DFT results

Crystal, Space group, Functional, Remark, Result
Li2MgIn, "F-43m, No. 216", DFT (r2SCAN), -, width of the clear window above the lowest plasmon 0.21 eV; width of the hyperbolic range of photon energy 0.00 eV; chroma C* 21; lightness L* 77; redness a* -11; yellowness b* -18
CsAsTeO6, "P312, No. 149", DFT (r2SCAN), -, density 4.76 g/cm³; energy above competing phases -52 meV/atom
NaBeN, "P6_3/mmc, No. 194", DFT (r2SCAN), -, energy of formation -0.66 eV/atom
TaO2Cl (tantalum dioxychloride), "Cmcm, No. 63", DFT (r2SCAN), -, density 5.54 g/cm³; energy above competing phases 18 meV/atom; cohesive energy 6.38 eV/atom
As2Kr, "P6_3/mmc, No. 194", r²SCAN+D4, -, "holes' least distance to the next band, among the states near their edge 0.01 eV; hole mass in the lightest direction 0.75 mₑ; hole mass in the heaviest direction 4.44 mₑ; holes' distance to the next band at their edge 0.35 eV; mean electron mass within the layers 0.24 mₑ"
Na2ZnO2, "P2_1/c, No. 14", DFT (r2SCAN), -, volume 12.9 Å³/atom
HoGaO3, "P6_3cm, No. 185", hybrid DFT (HSE06), 4f levels left out, calculated band gap 4.72 eV
ScGaSb2O6, "R3, No. 146", r²SCAN+rVV10, -, calculated least direct gap 3.80 eV
Na2ZnGeSe4, "I-4, No. 82", r²SCAN+rVV10, -, volume 25.6 Å³/atom
Bi2NbO4(AsO4), "I-4, No. 82", "an optimally tuned hybrid (PBE-based, with a spin-orbit correction)", -, "calculated excess of the least direct gap over the band gap, by the optimally tuned hybrid 0.14 eV"
ThCoGa, "P-62m, No. 189", "r²SCAN, for the best-conducting or the mean polarisation", -, energy of the lowest plasmon for the best-conducting or the mean polarisation 15.09 eV
Ca5Ga2As6, Pbam, hybrid DFT (HSE06), -, calculated band gap 0.71 eV
Li3Cu3Nb2S8, "I2_13, No. 199", "r²SCAN with independent particles and HSE06's gap, at long wavelengths", -, long-wave birefringence by independent particles 0.000
HfAg, "P4/nmm, No. 129", "phonons alone in r²SCAN, at 300 K", -, mean free path of electrons at 300 K in r2SCAN 8.6 nm
LaRhBi, F-43m, r²SCAN+rVV10, the magnetic order is undecided, net moment 0.13 μB/atom
YHfSb, "I4/mmm, No. 139", DFT (r2SCAN), the magnetic order is undecided, net moment 0.08 μB/atom
CaAl, "Cmcm, No. 63", "r²SCAN, for the best-conducting or the mean polarisation", above a zero of ε1 at 4.22 eV that is too damped to count, energy of the lowest plasmon for the best-conducting or the mean polarisation 11.71 eV
BiHg2BeF7, "Pc, No. 7", hybrid DFT (HSE06), -, calculated least direct gap 4.76 eV; calculated band gap with spin-orbit coupling 4.71 eV; density 5.12 g/cm³; energy above competing phases 36 meV/atom
Sn4P3S, Pm-3m, anisotropic Eliashberg theory in r²SCAN, -, superconducting temperature by anisotropic Eliashberg theory in r2SCAN 8.1 K
TaWO5(ClO2), "P-1, No. 2", r²SCAN+rVV10, -, static permittivity 30.0
Heusler MgPd2In, -, "r²SCAN, from the optical spectrum", -, plasma energy of the free electrons 8.02 eV
ordered Cd0.5Zn0.5Se, "P3m1, No. 156", r²SCAN+rVV10, -, density 5.51 g/cm³; cohesive energy 2.86 eV/atom
NaSnCl3, R-3, DFT (r2SCAN), -, net moment 0.00 μB/atom
AgBiAs2S6, "P312, No. 149", hybrid DFT (HSE06), -, net moment 0.00 μB/atom